Task: estimate the HSE06 hybrid DFT result for Bi2Mg2Te5 in P-3m1.
Answer: computed Eg (direct) 1.15 eV

Q: What does HSE06+D3 give for ordered Hf0.5Zr0.5S3 in Pm?
A: The computed Eg (direct) is 1.97 eV, the computed band gap including spin-orbit coupling is 1.85 eV, the ρ is 4.88 g/cm³ and the formation energy ΔEcp relative to the most competing phases is 0 meV/atom.

Q: What does HSE06 hybrid DFT give for CdAlSbS in R3m?
A: The computed Eg (direct) is 1.04 eV and the computed band gap including spin-orbit coupling is 0.83 eV.

Task: estimate the HSE06 hybrid DFT result for zinc-blende MgSe in F-43m.
Answer: computed Eg (direct) 3.68 eV and computed band gap including spin-orbit coupling 3.54 eV
When it is measured, the band gap is 4.05 eV (zinc blende, 300 K).

Task: estimate the HSE06 hybrid DFT result for Pb6Ta8O25 in C2.
Answer: computed Eg (direct) 0.92 eV, computed band gap including spin-orbit coupling 0.86 eV, ρ 8.76 g/cm³ and formation energy ΔEcp relative to the most competing phases 13 meV/atom

Task: estimate the HSE06 hybrid DFT result for SrMgAs2O7 in P2_1/c.
Answer: computed Eg (direct) 5.78 eV, ρ 4.01 g/cm³ and formation energy ΔEcp relative to the most competing phases -8 meV/atom

Task: estimate the r2SCAN0 result for SnGeF6 in I4/mcm (no spin).
Answer: computed Eg (direct) 6.08 eV and ρ 3.57 g/cm³

Q: What does HSE06 hybrid DFT give for Sr4As2O in I4/mmm?
A: The computed Eg (direct) is 1.91 eV and the computed band gap including spin-orbit coupling is 1.76 eV.

Task: estimate the HSE06 hybrid DFT result for YSBr in Pmmn.
Answer: computed Eg (direct) 3.85 eV

Q: What does HSE06 hybrid DFT give for CsTbMgTe3 in Cmcm (remark: 4f levels left out)?
A: The computed Eg (direct) is 2.47 eV and the computed band gap including spin-orbit coupling is 2.09 eV.

Task: estimate the HSE06 hybrid DFT result for NaGaO2 in R-3m.
Answer: computed Eg (direct) 5.23 eV, computed band gap including spin-orbit coupling 5.01 eV, ρ 5.06 g/cm³ and formation energy ΔEcp relative to the most competing phases 51 meV/atom
In the lab, NaGaO2 (β-NaFeO2 type, Pna21) shows a density of 3.91 g/cm³.

Q: What does r2SCANh give for InAsTe3 in P2_1/m?
A: The computed Eg (direct) is 0.56 eV, the ρ is 6.12 g/cm³ and the formation energy ΔEcp relative to the most competing phases is 51 meV/atom.

Task: estimate the HSE06 hybrid DFT result for tetragonal CaTiO3.
Answer: computed Eg (direct) 3.86 eV
Experimentally, CaTiO3 (orthorhombic perovskite, Pnma) has a smallest direct gap of 3.5 eV (Gamma-Gamma, approximate).

Q: What does HSEsol give for Ag18Bi5RhSe18 in P1?
A: The computed Eg (direct) is 0.96 eV, the ρ is 7.54 g/cm³ and the formation energy ΔEcp relative to the most competing phases is 63 meV/atom.

Task: estimate the HSE06 hybrid DFT result for Ba2BiScO6 in Fm-3m.
Answer: computed Eg (direct) 3.49 eV

Task: estimate the HSEsol result for MgCdTeSe in R3m.
Answer: computed Eg (direct) 1.78 eV, computed band gap including spin-orbit coupling 1.48 eV, ρ 4.75 g/cm³ and formation energy ΔEcp relative to the most competing phases 71 meV/atom